{"compound": "InGaZnO4 (IGZO)", "space_group": "P2/m, No. 10", "system": "Cr substituting for Ga, ordered-cation model, ground-state structure for each q", "method": "DD-r2SCAN", "remark": "the supercell may bias an open shell's anisotropy; not checked against measurements", "dΔE_f/dε for (001) in-plane biaxial strain (positive in tension), q = +2, ε_F = 0 at the VBM [meV/%]": 102, "strain derivative of the defect formation energy under uniaxial tension along [100], charge state +2, Fermi level at the VBM [meV/%]": 1}
{"compound": "gaseous HfF4(PMe3)", "system": "name: tetrafluoro(trimethylphosphine)hafnium", "method": "PBE0-D3(BJ)//ωB97X-D3(BJ)", "remark": "not checked against measurements", "ionization energy without geometry relaxation [eV]": 9.73, "IE_ad [eV]": 8.35}
{"compound": "gas-phase formation of Ti(SiCl3)Cl3 and SiCl4 from TiCl4 and Si2Cl6 by silylation", "method": "ωB97X-D3(BJ)", "Ti–Si internuclear separation for the new bond in the first-listed product [Å]": 2.50, "Mayer bond order (MBO) of the newly formed Ti–Si bond in the first product": 0.92, "Hirshfeld atomic charge of titanium in product 1 [e]": 0.35, "length of the new silicon–chlorine bond in the second reaction product [Å]": 2.02, "Mayer bond order of the new Si-Cl bond in the second product": 1.25, "Hirshfeld charge of the silicon atom in the second product [e]": 0.34}
{"compound": "the gas-phase dissociative electron attachment e⁻ + Si(OMe)3(OtBu) → Si(OMe)3 + OtBu⁻", "method": "r2SCAN-D4//ωB97X-D3(BJ)", "remark": "not checked against measurements", "thermochemical threshold at 0 K [eV]": 3.36}
{"compound": "B1-SrO/B1-BaO (111) superlattice", "system": "cation planes per layer: 1/1, cell: stress-free, space group: R-3m, axes: pseudocubic a ≤ b ≤ c, T: 0 K, single domain, constant strain", "method": "r2SCAN+rVV10 with PBEsol's Born charges and ε∞", "remark": "not checked against measurements", "out-of-plane dielectric constant between fields of ±1 MV/cm": 27.0, "induced polarization perpendicular to the layers at E = 1 MV/cm [μC cm⁻²]": 2.30, "W_st (1 MV/cm, E ⊥ layers) [J/cm³]": 1.15}
{"compound": "gaseous Si(OH)", "system": "name: hydroxosilicon", "method": "ωB97M-V//ωB97X-D3(BJ)", "Si 3p character of the added electron's orbital in the geometry-optimised anion [%]": 89, "O 2p character of the added electron's orbital in the geometry-optimised anion [%]": 8, "rms radius of the anion orbital holding the extra electron after geometry relaxation [Å]": 2.2}
{"compound": "Ta2N", "space_group": "P-31m", "system": "Ni on Ta's site, rich limits set by the pure elements or spontaneous vacancies, ignoring other compounds", "method": "PBEsol on r2SCAN geometries", "remark": "not checked against measurements", "dissolution energy of Ni from bulk Ni (Ta-rich) [eV]": 2.28, "dissolution energy of Ni from bulk Ni (N-rich) [eV]": 0.69}
{"compound": "cleavage of the Si–N bond of the silicon nitride cluster model Si(NHSiH3)(OH)2-NHSiH3 by H3PO4 in aqueous solution", "system": "explicit solvation by 3 further H2O, 1 mol dm⁻³ etchant, by an associative mechanism", "method": "ωB97M-V/C-PCM//B3LYP-D4", "remark": "this method missed its lab check", "ΔG_RC relative to isolated reactants (T = 25 °C) [kJ/mol]": 22.5, "Gibbs free energy of the first transition state (Si-O bond formation) relative to the separated reactants at 25 °C [kJ/mol]": 41.9, "free energy of the adduct intermediate relative to the isolated reactants at 25 °C [kJ/mol]": 5.5, "free energy of the second transition state (Si–N bond breaking) relative to the isolated reactants at 25 °C [kJ/mol]": 12.3, "G(product complex) − G(separated reactants) at 25 °C [kJ/mol]": -33.1}
{"compound": "4H-silicon carbide", "system": "interstitial W, 4H polytype, charge +1, spin 1/2, about C3v symmetry, nucleus: Si with 4 C at 1.83 to 1.88 Å, 3.99 Å from the atom with the most spin, mean of 3 alike", "method": "r2SCAN on HSE06 geometries", "site spin magnetisation (Voronoi-cell integration) [electrons]": 0.007}
{"compound": "β-silicon nitride", "system": "Ge substituting for N, N site, CN = 3 (Si), d_avg = 1.73 Å, M = 0 μB (q = +1), 1 μB (q = 0)", "method": "r²SCAN", "remark": "one charge is never the lowest (negative U); from an extrapolated curve; such barriers missed their lab check, and real ones can be far lower", "ΔE_b for electron capture, q = +1 (classical, from potential energy curves along the configuration coordinate) [eV]": 0.21}
{"compound": "Si0.5Ge0.5(100) surface with OH bound to the Si atom and H to the Ge atom of each dimer, on alternating sides of the row", "system": "O atom (in C5H8O2; bonded to C, and to Si of the surface; accepting an H bond from O) of reacted acetylacetone (enol) (inserted into a surface Ge-Si bond), adsorbed at an areal density of 0.82/nm²", "method": "r2SCAN+rVV10", "remark": "one random arrangement of the alloy; other products may be lower", "internuclear distance of the oxygen-carbon bond [Å]": 1.44, "O–Si bond length to the surface [Å]": 1.65, "H-bond distance as acceptor, measured to the H on the donor O [Å]": 1.79, "perpendicular height above the outermost heavy atom of the adsorbate-free substrate [Å]": -0.2}
{"compound": "gas-phase dissociative ionization e⁻ + Si(CH2tBu)Cl3 → SiCl3⁺ + CH2tBu + 2 e⁻", "method": "ωB97M-V//ωB97X-D3(BJ)", "remark": "not checked against measurements", "thermochemical threshold at 0 K [eV]": 11.70}
{"compound": "one additional Zn atom in an amorphous SiOₓ network with x = 1.5", "system": "defect charge 0, energetically preferred site of each cell, arithmetic mean over cells", "method": "r²SCAN", "remark": "not checked against measurements; the glass is a bond-switching model", "solution energy with bulk zinc as the reference state [eV]": 1.36, "dissolution energy with respect to a free Zn atom [eV]": -0.11}
{"compound": "Sr-doped anatase TiO2 with 1 Sr substituting for Ti and 1 oxygen vacancy per 16 formula units", "system": "stress-free Pm cell, most stable ordering found, in the frame of the ideal anatase cell with a ≤ b", "method": "LDA", "remark": "not checked against measurements; includes local shifts around the defects", "average polar displacement of Ti along a [Å]": 0.013, "mean Ti polar displacement along the b axis [Å]": 0.000, "mean Ti polar displacement ⟨u_c⟩ [Å]": 0.035}
{"compound": "B in place of one Si atom in the top plane of the Mo/Si-terminated tetragonal MoSi2(110) surface", "system": "off-site relaxation of B", "method": "rev-vdW-DF2", "remark": "this method missed its lab check on pure metals", "substitution energy of B for Si (B referenced to gas-phase BH3 minus 3/2 H2, Si to solid Si) [eV]": 0.18, "segregation energy E_seg with respect to the same type of site at a depth of 4.5 Å (negative if this site is favoured) [eV]": -0.40}
{"compound": "Al3Sc (scandium trialuminide)", "space_group": "Pm-3m, No. 221", "system": "isolated [111] nanowire with a diameter of 0.46 nm, made, wire stoichiometry Al5Sc2, 7 atoms in the 1D unit cell", "method": "r²SCAN", "remark": "partly reconstructed from the ideal cut; magnetic here, unlike the bulk, perhaps spuriously; its moments gain little, and may vanish with more k-points; a lower magnetic state may have been missed", "highest atom-resolved magnetic moment [Bohr magnetons]": 0.10, "lowest site magnetic moment (largest moment taken as positive) [Bohr magnetons]": 0.00, "net magnetic moment per 7-atom cell (sum of atomic moments) [Bohr magnetons]": 0.13}